Calculated properties

When the gas-phase reaction BCl3 → BCl2 + Cl is calculated with PBE0-D3(BJ), the reactant B-Cl distance to the leaving group is 1.737 Å, the total Wiberg-Mayer bond order to the leaving ligand is 1.21, the inverse compliance constant of the breaking bond is 364 N/m, the net Bader charge on the leaving group in the reactant is -0.69 e and the D$_{e}$ to unrelaxed fragments is 499 kJ mol⁻¹.

We ran PBE0-D3(BJ) on the gas-phase reaction BCl2(acac) → BCl(acac) + Cl (acac: acetylacetonato) and found that its reactant B-Cl distance to the leaving group is 1.838 Å, its total Wiberg-Mayer bond order to the leaving ligand is 0.96, its inverse compliance constant of the breaking bond is 220 N/m, its net Bader charge on the leaving group in the reactant is -0.71 e and its D$_{e}$ to unrelaxed fragments is 501 kJ mol⁻¹.